First-principles data

- SrNaP in F-43m, No. 216: optB88-vdW E_f -1.0 eV atom⁻¹
- TlYGeCl6 in P312, No. 149: HSE06 hybrid DFT E_f -1.6 eV atom⁻¹
- CoV2C in R3m, No. 160: PET-OMat-S (machine-learned potential) E_f -0.3 eV atom⁻¹
- BAl6Sb6As in R3m, No. 160: DFT-LDA (remark: doubtful: it includes the strain energy of another functional's geometry) E_f 0.0 eV atom⁻¹
- Sc2CS in R3m: vdW-DF E_f -1.5 eV atom⁻¹
- AgBGeO4 in I-4: r2SCAN meta-GGA E_f -1.7 eV atom⁻¹
- SnGe3S8 in P1: HSE06 hybrid DFT E_f -0.3 eV atom⁻¹
- La2Au in R-3m: PET-OMat-S (machine-learned potential) E_f -0.4 eV atom⁻¹
- ZnGe3O4 in Pmm2, No. 25: DFT-LDA (remark: doubtful: it includes the strain energy of another functional's geometry) E_f -1.3 eV atom⁻¹
- ZnHfBi in P4/nmm: PET-OMat-S (machine-learned potential) E_f -0.1 eV atom⁻¹
- GaInLi2S4 in I-4, No. 82: SCAN+rVV10 E_f -1.2 eV atom⁻¹
- Ga2GeS in I-42d, No. 122: r2SCAN meta-GGA E_f -0.4 eV atom⁻¹